Calculated properties

According to MS-B86bl, Hg4MgSe5 in No. 119 (remark: doubtful: it includes the strain energy of another functional's geometry) has an E_form of -0.39 eV atom⁻¹.

According to DFT (PBEsol), IrLaSiP in No. 129 has an E_form of -1.19 eV atom⁻¹.

At the DFT (PBEsol) level, SrSbPO6 in No. 149 shows an E_form of -2.21 eV atom⁻¹.

According to r2SCAN+SOC, BiBaAs in No. 11 has an E_form of -0.91 eV atom⁻¹.

According to HSE06 hybrid DFT, Lu2Ga in I4/mmm has an E_form of -0.42 eV atom⁻¹.

At the optB88-vdW level, TiZn2GeO6 in No. 146 shows an E_form of -2.22 eV atom⁻¹.

At the r2SCAN meta-GGA level, HfNbN2 in P-3m1 (2 + 2 superlattice) shows an E_form of -1.56 eV atom⁻¹.

At the MS-PBEl level, PtLaZn in No. 129 (remark: doubtful: it includes the strain energy of another functional's geometry) shows an E_form of -0.84 eV atom⁻¹.

According to PET-OMAD-S (machine-learned potential), NaGaAsH in P3m1 has an E_form of -0.33 eV atom⁻¹.

According to WC, Ta2NbC3 in P4/nmm has an E_form of -0.71 eV atom⁻¹.

At the BEEF-vdW level, In2Mg3O6 in No. 160 shows an E_form of -2.18 eV atom⁻¹.

At the TM level, Ag2CaSrP2 in No. 164 shows an E_form of -0.73 eV atom⁻¹.